Computed values

Task: estimate the transition-state theory on r²SCAN+rVV10 result for (cyclopentadienyl)tris(dimethylamido)hafnium adsorbed on a full inhibitor layer of thiophene (bound by thiophene → C4H3S* + ½ H2; 4.7 per nm²) on clean copper (111) surface (1.48 nm² supercell, gas pressure 10 Pa) (remark: not checked against measurements; with estimated vibrations).
Answer: log10 of the equilibrium site occupancy (fraction of sites) by the intact molecule at 250 °C, neglecting reactions -9.4

Q: What does transition-state theory on ωB97M-V//r²SCAN+rVV10 give for bis(ethylcyclopentadienyl)ruthenium adsorbed on a full inhibitor layer of (dimethylamino)dimethyl(3,3,3-trifluoropropyl)silane (bound by SiMe2(C2H4CF3)(NMe2) + H* → SiC5H10F3* + C2H7N; 2.1 per nm²) on amorphous SiO2 with 4.1 OH per nm² (1.45 nm² cell, gas at 10 Pa) (remark: not checked against measurements; one patch of a glass that a learned potential made; the slab has a lower form; with estimated vibrations)?
A: The log10 of the equilibrium site occupancy (fraction of sites) by the intact molecule at 250 °C, neglecting reactions is -6.2.

Q: What does transition-state theory on rev-vdW-DF2//r²SCAN+rVV10 give for Mo(CO)6 adsorbed on a full inhibitor layer of benzaldehyde (bound by benzaldehyde → benzaldehyde*; 2.2 per nm²) on clean TiN(100) (1.78 nm² supercell, gas pressure 10 Pa) (remark: not checked against measurements; its electronic state is in doubt; with estimated vibrations)?
A: The log10 of the equilibrium site occupancy (fraction of sites) by the intact molecule at 250 °C, neglecting reactions is -9.0.

Task: estimate the transition-state theory on rev-vdW-DF2//r²SCAN+rVV10 result for tris(dimethylamino)silane adsorbed on a full inhibitor layer of butanethiol (bound by BuSH → C4H9S* + ½ H2; 5.7 per nm²) on clean ruthenium (0001) surface (1.57 nm² supercell, gas pressure 10 Pa) (remark: not checked against measurements; with estimated vibrations).
Answer: log10 of the equilibrium site occupancy (fraction of sites) by the intact molecule at 250 °C, neglecting reactions -10.8